Computed values

Co3Cu3Sn2 (Pmmm), +1% uniaxial strain along [010] by DFT-PBEsol → calculated band gap 0.00 eV
CrGeO3 (Pmma), spins alternating (100) planes by r2SCAN+rVV10 → volume 12.2 Å3/atom